First-principles data

Calculations on Cs$_{3}$Hf$_{12}$N$_{16}$ in R$\bar{3}$m with r2SCAN+rVV10 yield a magnetization M of 0.00 Bohr magnetons per atom. With r²SCAN, we obtain for an IrPd$_{8}$Au$_{3}$Sn$_{12}$(031) slab in P2/m an electron work function of 4.40 eV. Calculations on CuZr2N2S2 in P2/m with r²SCAN yield a calculated bandgap of 0.00 eV. With r²SCAN, we obtain for SmAlO$_{3}$ in Pnma (remark: 4f levels left out) a calculated E$_{g}$^dir of 5.19 eV. With r2SCAN+rVV10, we obtain for a TlAg$_{3}$F$_{6}$(101) slab in P2$_{1}$/c an E$_{vac}$ − E$_{VBM}$ (semilocal DFT) of 6.59 eV and a χ (semilocal DFT) of 6.17 eV. Calculations on In$_{4}$Al$_{5}$Sb$_{9}$ in I$\bar{4}$m2 with r2SCAN+rVV10 yield an E$_{form}$ of -0.21 eV/atom. Calculations on Pd3B2 in Pbcn (no spin) with r²SCAN yield an E$_{form}$ of -0.10 eV/atom. Calculations on Li$_{4}$BaSrCaSi$_{2}$N$_{6}$ in C2 with HSE yield a calculated E$_{g}$^dir of 3.18 eV and a calculated energy gap including spin-orbit interaction of 3.10 eV. Calculations on Mn$_{4}$Ni$_{5}$Al$_{3}$ in P3m1 with r²SCAN yield a bulk modulus B$_{0}$ of 142 GPa. With r2SCAN+rVV10, we obtain for W$_{10}$Sb$_{3}$Se$_{17}$ in Pm an E$_{form}$ of -0.41 eV/atom. With RPBE, we obtain for a Sr$_{2}$Ni$_{3}$(0001) slab in R$\bar{3}$m a RPBE adsorption energy of N of 0.23 eV. Calculations on Ba$_{5}$Hf$_{3}$C$_{2}$O$_{10}$ in Pmma with r²SCAN yield an E$_{form}$ of -3.01 eV/atom. Calculations on monoclinic As$_{2}$Se$_{3}$ in P2$_{1}$/c with r2SCAN+rVV10 yield a calculated E$_{g}$^dir of 1.75 eV. Measurements on As2Se3 (phase not stated) find a smallest direct gap of 2.0 eV (single crystal, 300 K, optical absorption). Calculations on the (100) surface of SnO(SO4) in P4122 with r²SCAN (remark: may be polar) yield a γ$_{surf}$ of 1.23 J/m². Calculations on La$_{4}$CuSb$_{4}$ in I$\bar{4}$2m with r2SCAN, harmonic yield a min ω$_{opt}$(Γ) (r2SCAN, < 0 if imaginary) of 67 1/cm, a r2SCAN wavenumber of the highest optical mode at Γ excluding the non-analytical term of 161 1/cm, a softest cell-doubling zone-boundary phonon in r2SCAN (imaginary frequencies given as negative) of 38 1/cm, a largest-magnitude imaginary frequency in the r2SCAN phonon spectrum (shown as negative, 0 if none) of 0 1/cm, a highest r2SCAN phonon frequency of 163 1/cm and a phonon DOS centroid (r2SCAN) of 107 1/cm. With r²SCAN, we obtain for Cs$_{2}$BaCaH$_{6}$ in Fm$\bar{3}$m a shear modulus μ of 14 GPa and a Young's modulus of 33 GPa.